DFT results

With r2SCAN on HSE06 geometries, we obtain for a Hf-on-Al substitution next to an Al-site vacancy in AlN (charge 0, spin 1, about Cs symmetry, nucleus: Al with 4 N at 1.87 to 1.89 Å, 1.87 Å from the atom with the most spin, mean of 2 alike, the higher in isotropic coupling's size of 2 such) a quadrupole coupling eQVzz/h of ²⁷Al of 2.80 MHz and a net spin on the atom (in its Voronoi cell) of -0.002 electrons.
Calculations on a C-on-Al substitution next to a Mg-on-Al substitution in sapphire (Al2O3) (charge +3, spin 3/2, about C1 symmetry, nucleus: Al with 6 O at 1.83 to 2.02 Å, 2.02 Å from the atom with the most spin) with DD-PBE0 on HSE06 geometries (remark: the ground state is unsure) yield a quadrupole coupling eQVzz/h of ²⁷Al of 7.34 MHz and a net spin on the atom (in its Voronoi cell) of -0.015 electrons.